Computed values

hexagonal tantalum(III) nitride [P-62m], Ni impurity, chemical potentials bounded by the elemental phases or spontaneous vacancy formation, competing compounds not considered
functional: RPBE on r2SCAN geometries
remark: the same calculation in r2SCAN missed its lab check; may not be converged with the cell's size; this route is in doubt
Ta-rich equilibrium activation enthalpy of diffusion via V_Ta, with its most stable site as the zero of energy: 5.32 eV
equilibrium activation energy Q for diffusion via Ta vacancies in the N-rich limit, measured from its lowest-energy site: 3.35 eV

Ta2C [P-3m1], dissolved Cd, rich limits set by the pure elements or spontaneous vacancies, ignoring other compounds
functional: optB86b-vdW on r2SCAN geometries
remark: the same calculation in r2SCAN missed its lab check
Ta-rich equilibrium activation enthalpy of diffusion via V_Ta, with its most stable site as the zero of energy: 8.19 eV
equilibrium activation energy Q for diffusion via Ta vacancies in the C-rich limit, measured from its lowest-energy site: 7.20 eV